| formula | space group | functional | mean atomic volume [Å³/atom] |
|---|---|---|---|
| CaMg2Al2N4 | #8 | hybrid DFT (HSE06) | 11.9 |